α-Al2O3 (R-3c), Zr_Al / DFT-r2SCAN (remark: the spin is unsure) / unpaired electrons (charge +1): 0.0 / unpaired electrons (charge 0): 1 / unpaired electrons (charge -1): 2 / local moment on the Zr atom (charge 0, in its PAW sphere): 0.71 μB / local moment on the Zr atom (charge -1, in its PAW sphere): 1.32 μB
rutile MgF2 (P42/mnm), P on F's site / DFT-r2SCAN (remark: the spin is unsure) / unpaired electrons (charge +4): 0.0 / unpaired electrons (charge +3): 1 / unpaired electrons (charge +2): 0.0 / unpaired electrons (charge +1): 1 / unpaired electrons (charge 0): 2 / unpaired electrons (charge -1): 1
β-Si3N4, Li_Si / DFT-r2SCAN (remark: the spin is unsure) / unpaired electrons (charge +3): 0.0 / unpaired electrons (charge 0): 3 / unpaired electrons (charge -1): 2 / unpaired electrons (charge -2): 1 / unpaired electrons (charge -3): 0.0 / local moment on the Li atom (charge 0, in its PAW sphere): -0.01 μB
rutile (TiO2), Ru_Ti / DFT-r2SCAN (remark: the spin is unsure) / unpaired electrons (charge -2): 0.0 / local moment on the Ru atom (charge +3, in its PAW sphere): 0.77 μB / local moment on the Ru atom (charge +2, in its PAW sphere): 1.39 μB / local moment on the Ru atom (charge +1, in its PAW sphere): 2.03 μB / local moment on the Ru atom (charge 0, in its PAW sphere): 1.48 μB / local moment on the Ru atom (charge -1, in its PAW sphere): 0.83 μB
zircon-type HfSiO4, La_Si / DFT-r2SCAN (remark: the spin is unsure) / unpaired electrons (charge +3): 2 / unpaired electrons (charge +1): 0.0 / unpaired electrons (charge 0): 1 / unpaired electrons (charge -1): 0.0 / local moment on the La atom (charge +3, in its PAW sphere): 0.12 μB
cubic SrTiO3 (Pm-3m), Si_Ti / DFT-r2SCAN / unpaired electrons (charge +2): 0.0 / unpaired electrons (charge +1): 1 / unpaired electrons (charge 0): 0.0
4H-SiC, Cd_Si, Wyckoff 2b site, 4-fold coordinated by C, mean neighbour distance 1.89 Å / DFT-r2SCAN (remark: the spin is unsure) / unpaired electrons (charge +1): 3 / unpaired electrons (charge 0): 2 / unpaired electrons (charge -1): 1 / unpaired electrons (charge -2): 0.0 / local moment on the Cd atom (charge 0, in its PAW sphere): 0.14 μB / local moment on the Cd atom (charge -1, in its PAW sphere): 0.07 μB
cubic BAs (F-43m), interstitial Ta / DFT-r2SCAN (remark: the spin is unsure; a lower state may be missing) / unpaired electrons (charge +2): 1 / unpaired electrons (charge +1): 0.0 / unpaired electrons (charge 0): 1 / unpaired electrons (charge -1): 0.0 / local moment on the Ta atom (charge +2, in its PAW sphere): 0.27 μB / local moment on the Ta atom (charge 0, in its PAW sphere): 0.23 μB
polar orthorhombic ZrO2, Cl_i / DFT-r2SCAN (remark: the spin is unsure; a lower state may be missing; the guest may have taken a host atom's site) / unpaired electrons (charge +1): 0.0 / unpaired electrons (charge -1): 0.0 / unpaired electrons (charge -2): 1 / local moment on the Cl atom (charge -2, in its PAW sphere): 0.00 μB
GaAl7N8 (Cm), Mg_Al, ordered alloy, Wyckoff position 2a, coordinated by 4 N at an average distance of 1.90 Å / DFT-r2SCAN / unpaired electrons (charge 0): 1 / unpaired electrons (charge -1): 0.0
h-BN (P63/mmc), interstitial Ru / r²SCAN+rVV10 (remark: the spin is unsure; a lower state may be missing) / unpaired electrons (charge +2): 0.0 / unpaired electrons (charge +1): 1 / unpaired electrons (charge 0): 2 / unpaired electrons (charge -1): 1 / unpaired electrons (charge -2): 0.0 / local moment on the Ru atom (charge +1, in its PAW sphere): 0.83 μB
Si2CN4 (Aea2), P_C / DFT-r2SCAN / unpaired electrons (charge +1): 0.0 / unpaired electrons (charge 0): 1 / unpaired electrons (charge -1): 0.0
monoclinic Ga2O3, Ba_Ga, at the 4i position with 4 O nearest neighbours at 1.85 Å on average / DFT-r2SCAN (remark: the spin is unsure) / unpaired electrons (charge +2): 1 / unpaired electrons (charge 0): 1 / unpaired electrons (charge -1): 0.0 / local moment on the Ba atom (charge +2, in its PAW sphere): 0.00 μB
ZnInGaO4 (R3m), Bi_Ga / DFT-r2SCAN / unpaired electrons (charge +2): 0.0 / unpaired electrons (charge +1): 1 / unpaired electrons (charge 0): 0.0 / local moment on the Bi atom (charge +1, in its PAW sphere): 0.11 μB
GeSi3 (P-4m2), Pd on Ge's site, an ordered alloy / DFT-r2SCAN (remark: the spin is unsure) / unpaired electrons (charge +1): 1 / unpaired electrons (charge 0): 0.0 / unpaired electrons (charge -1): 1 / local moment on the Pd atom (charge +1, in its PAW sphere): 0.16 μB / local moment on the Pd atom (charge -1, in its PAW sphere): 0.17 μB
wurtzite AlN, Ag_i / DFT-r2SCAN (remark: the spin is unsure; a lower state may be missing) / unpaired electrons (charge +2): 1 / unpaired electrons (charge +1): 0.0 / unpaired electrons (charge 0): 1 / unpaired electrons (charge -1): 0.0